First-principles data

Q: What does r2SCAN give for tetragonal lanthanum cadmium silicide (La2CdSi2) (P4/mbm, no. 127)?
A: The mean Bader charge (La) is 1.37 e, the mean Bader charge (Cd) is -0.38 e and the mean Bader charge (Si) is -1.18 e.